amorphous SiO2 surface with an OH density of 4.1 nm⁻², reaction O-H* + MoO2Cl2 → O-MoO2Cl* + HCl at a full inhibitor layer of butyl(dimethylamino)dimethylsilane (bound by SiMe2(nBu)(NMe2) + H* → SiC6H15* + C2H7N; 2.1 per nm²), in-plane cell area 1.45 nm², pressure of the gas 10 Pa by transition-state theory on rev-vdW-DF2//r2SCAN+rVV10 (remark: not checked against measurements; one patch of a glass that a learned potential made; the slab has a lower form; with estimated vibrations) => log10 of the net rate per site in s⁻¹, ignoring competing reactions (250 °C) -5.5, log10 of the net rate per site in s⁻¹, ignoring competing reactions (400 °C) -4.3, log10 of the net rate per site in s⁻¹, ignoring competing reactions (550 °C) -3.5